{"compound": "Cu", "space_group": "#225", "system": "B_i–P_Cu defect pair, 108-site cell, d_pair = 4.03 Å, 1 host neighbor in common, CN(B–Cu) = 6", "method": "r²SCAN", "change in relaxation volume upon pair formation [Å^3]": 0.1, "maximum host-atom displacement [Å]": 0.21, "B Bader charge [e]": -0.25, "closest B-Cu contact [Å]": 1.94, "P Bader charge [e]": -0.57, "closest P-Cu contact [Å]": 2.43}
{"compound": "unpassivated germanium (100) in the p(2×2) tilted-dimer structure", "system": "Hf atom (in C6H18HfN3; bonded to 3 N, and to 2 Ge of the surface) of the adsorbed product of the step Hf(NMe2)4 → Hf(NMe2)3* + NMe2*, surface coverage 0.78 nm⁻²", "method": "PBEsol ΔSCF on r2SCAN+rVV10 geometries", "remark": "not checked against measurements; the product may have lower forms; less sure, as electrons probably drifted into a level that the hole pulls down; less sure for a transition metal in a compound", "Hf 4f7/2 binding energy shift relative to Hf bonded to 4 N in gas-phase Hf(NMe2)4 [eV]": 0.45}
{"compound": "gas-phase formation of a rearranged NC4H8⁺ ion via e⁻ + TiCl3(NC4H8) → TiCl3 + NC4H8⁺ + 2e⁻", "system": "ligand: pyrrolidino", "method": "B2GP-PLYP-D3(BJ)//ωB97X-D3(BJ)", "remark": "not checked against measurements", "0 K thermochemical threshold energy [eV]": 8.61}
{"compound": "alpha-quartz SiO2", "space_group": "P3221", "system": "H migration by the interstitial mechanism, path: the lowest for long-range travel along one line, charge -1", "method": "r²SCAN", "remark": "a rival form or path lies close; not checked against measurements", "ΔVm (> 0 if the migration barrier rises under compression) [Å^3]": -5.4, "slope of migration energy vs. tensile biaxial strain in the (001) plane [meV/%]": 40, "smallest signed change in migration barrier per unit tensile strain over all orientations, uniaxial stress along [100] [meV/%]": 14, "largest (most positive) strain coefficient of the migration energy among orientations, under uniaxial tension along [100] [meV/%]": 22}
{"compound": "YMgPd", "space_group": "#189", "system": "r2SCAN-relaxed structure", "method": "r2SCAN+SOC", "average carrier speed at the Fermi level [×10⁵ m/s]": 3.78}
{"compound": "an isolated pair of neutral Ne and Ni atoms", "system": "lowest electronic state found, spin-unrestricted", "method": "scalar-relativistic r2SCAN", "spin-squared expectation value ⟨S²⟩ at 0.15 Å": 0.00, "spin-squared expectation value ⟨S²⟩ at 0.2 Å": 0.00, "spin-squared expectation value ⟨S²⟩ at 0.25 Å": 0.00, "spin-squared expectation value ⟨S²⟩ at 0.3 Å": 2.01, "spin-squared expectation value ⟨S²⟩ at 0.35 Å": 0.00, "spin-squared expectation value ⟨S²⟩ at 0.4 Å": 0.00}
{"compound": "H-covered GaN(0001)", "system": "neutral Mg atom on Ga's site, H on three top atoms in four, 1.05 nm² cell", "method": "rev-vdW-DF2//r2SCAN+rVV10", "remark": "r2SCAN+rVV10 missed its lab check; the polar slab has an unscreened field", "segregation energy from the fifth atomic layer to the top atomic layer (a threefold site) (negative if favourable) [eV]": -0.32, "third-atomic-layer segregation energy referenced to the fifth atomic layer (negative if exothermic) [eV]": 0.00}
{"compound": "the gas-phase dissociative electron attachment e⁻ + BCl2(StBu) → BCl(StBu)⁻ + Cl", "method": "B2GP-PLYP-D3(BJ)//ωB97X-D3(BJ)", "remark": "not checked against measurements", "0 K thermochemical threshold energy [eV]": 3.93}
{"compound": "cyclo[C(CHCH3)CHCHCHCH]_ad + O_ad → cyclo[C(CHCH2)CHCHCHCH]_ad + OH_ad on the (111) surface of Ir", "method": "rev-vdW-DF2", "remark": "not checked against measurements", "energy change of the surface reaction, each species adsorbed on its own [eV]": 0.15}
{"compound": "oxygen vacancy (V_O) in the vicinity of the HfO2/Si(001) interface", "system": "4.2 Å into amorphous HfO2 from interface 2, the lower (001) face of Si against HfO2, site bonded to 3 Hf", "method": "HSE06", "remark": "one site in one model; one charge is only metastable; the defect moves or rebonds away from this site; not converged with the cell's size; a lower structure may be missing; this method missed its lab check", "defect level (+2/+1) above EV of silicon [eV]": 2.25, "distance of the (+2/+1) trap level below EC of Si [eV]": -1.12, "thermodynamic charge-state transition energy (+2/+1) measured from the valence band top of amorphous HfO2 [eV]": 4.98, "separation between the amorphous HfO2 conduction-band edge and the +2/+1 trap level, EC − Et [eV]": 0.58, "defect level (+2/0) above EV of silicon [eV]": 1.60, "distance of the (+2/0) trap level below EC of Si [eV]": -0.47}
{"compound": "gas-phase reaction Ir(CH2CHCH2)(CO)3 → Ir(CH2CHCH2)(CO)2 + CO", "method": "rev-vdW-DF2//PBE0-D3(BJ)", "remark": "not checked against measurements", "ΔH_rxn at 298 K [kJ mol⁻¹]": 83.1}
{"compound": "the gas-phase dissociative ionization e⁻ + La(SiH3)3 → La(SiH3)2 + SiH3⁺ + 2 e⁻", "method": "r2SCAN-D4//ωB97X-D3(BJ)", "remark": "not checked against measurements", "0 K thermochemical threshold energy [eV]": 10.51}
{"compound": "one Ir atom on free-standing monolayer 1H-MoS2 with two S vacancies, one in each face and as close as they can be", "system": "at the transition state for passing through", "method": "r2SCAN+rVV10", "out-of-plane distance from the center plane of the sheet [Å]": 0.07, "net Bader charge of Ir [e]": -0.71, "Hirshfeld-partitioned spin magnetization on Ir [μB]": 0.11, "total magnetic moment [μB]": 1, "shortest Ir–Mo distance d_min [Å]": 2.25, "E_def(sheet) [eV]": 4.01}
{"compound": "a-GaZnO (Ga:Zn = 5:1)", "system": "Ga atom (bonded to 5 O; 3.63 Å from the defect) at interstitial H (charge -1; as H on metal; nearest metals Zn at 1.7 Å, Ga at 1.7 Å, Zn at 3.1 Å, Ga at 3.2 Å and Zn at 3.2 Å)", "method": "r²SCAN", "remark": "such values missed their lab check; a learned potential made the glass; usually not the lowest form at this charge; includes a lasting rearrangement of the glass", "quadrupole interaction constant C_Q of the ⁷¹Ga nucleus [MHz]": 12.7, "EFG tensor asymmetry": 0.31}
{"compound": "WF6 on clean NiAl(110)", "system": "adsorbed without dissociation, 1.08/nm²", "method": "r2SCAN+rVV10", "remark": "partly dissociated, with a bond stretched by over 18%; at best metastable, as a reacted form is lower in r2SCAN+rVV10", "shortest adsorbate–surface W–Ni distance [Å]": 2.41, "shortest adsorbate–surface F–Al distance [Å]": 1.80, "largest change in W-F bond length on adsorption [Å]": 0.342}
{"compound": "CH3NC(CH3)NCH on Ru(0001)", "method": "r2SCAN+rVV10//rev-vdW-DF2", "remark": "the same calculation in rev-vdW-DF2 missed its lab check", "formation energy taking CH4(g), NH3(g) and H2(g) as reference states [eV]": 3.67}